Simulation summary

fluorinated wurtzite ZnO(10-10), with 11.9 F per nm², reacted XeF2 (split into FXe (on O) and F (on Zn)), coverage 0.75 per nm² / r²SCAN on r²SCAN+rVV10 geometries (remark: the surface is metastable, as it has a lower form; other products may be lower) / ΔE_vac relative to the adsorbate-free surface -0.03 eV
fluorinated m-HfO2(001) with 7.6 bridging F/nm², reacted SiF4 (split into F3Si (on Hf and O) and F (on Hf)), areal coverage of 0.95 per square nanometer / r²SCAN on r²SCAN+rVV10 geometries (remark: one of several forms of this termination; the surface is metastable, as it has a lower form; other products may be lower) / ΔE_vac relative to the adsorbate-free surface 0.28 eV
(101)-oriented α-cristobalite SiO2 with a single-silanol surface concentration of 4.9 × 10¹⁴ cm⁻², intact adsorbed IF5, areal coverage of 0.61 per square nanometer / r²SCAN on r²SCAN+rVV10 geometries / ΔE_vac relative to the adsorbate-free surface 0.27 eV
(2×1)-reconstructed Si(100) surface with each dimer atom capped by one H, intact adsorbed NH2, areal coverage of 0.85 per square nanometer / r²SCAN on r²SCAN+rVV10 geometries (remark: at best metastable, as a reacted form is lower; a bond of the surface opens) / ΔE_vac relative to the adsorbate-free surface -0.25 eV
hydroxylated α-Al2O3(0001) slab carrying 15.3 bridging OH groups per square nanometer of surface, adsorbed product of the step O-H* + GaEt3 → O-GaEt2* + C2H6, areal coverage of 0.73 per square nanometer / r²SCAN on r²SCAN+rVV10 geometries (remark: the product may have lower forms) / ΔE_vac relative to the adsorbate-free surface 0.31 eV
hydroxylated anatase TiO2(001) surface (4.7 terminal OH/nm²), intact adsorbed MoF6, areal coverage of 0.78 per square nanometer / r²SCAN on r²SCAN+rVV10 geometries (remark: the real surface's full reconstruction is left out; at best metastable, as a reacted form is lower) / ΔE_vac relative to the adsorbate-free surface 0.33 eV
H-terminated Si0.5Ge0.5(100)-(2×1) (one H per dimer atom), adsorbed atomic S, areal coverage of 0.82 per square nanometer / r²SCAN on r²SCAN+rVV10 geometries (remark: one random arrangement of the alloy; a bond of the surface opens) / ΔE_vac relative to the adsorbate-free surface 0.19 eV
(0001) surface of β-Si3N4 with NH2 and NH coverages of 6.0 and 6.0 nm⁻², adsorbed product of the step N-H* + SiH(NMe2)3 → N-Si(NMe2)3* + H2, areal coverage of 0.67 per square nanometer / r²SCAN on r²SCAN+rVV10 geometries (remark: the product may have lower forms) / ΔE_vac relative to the adsorbate-free surface 0.08 eV
hydroxylated (-111) surface of monoclinic ZrO2 with 4.5 bridging OH groups per nm², intact adsorbed PH3, areal coverage of 0.75 per square nanometer / r²SCAN on r²SCAN+rVV10 geometries / ΔE_vac relative to the adsorbate-free surface -0.28 eV
GaN(10-10) with 1 ML of OH on Ga and 1 ML of H on N (1 ML = one per top-layer atom of that element), reacted SiMe3Cl (split into C3H10OSi (with OH from the slab, with no bond to the surface) and Cl (on Ga)), areal coverage of 1.01 per square nanometer / r²SCAN on r²SCAN+rVV10 geometries (remark: other products may be lower) / ΔE_vac relative to the adsorbate-free surface 0.06 eV
bare, unpassivated (10-10) AlN, intact adsorbed SiH3(NMe2), areal coverage of 1.08 per square nanometer / r²SCAN on r²SCAN+rVV10 geometries (remark: at best metastable, as a reacted form is lower) / ΔE_vac relative to the adsorbate-free surface -0.30 eV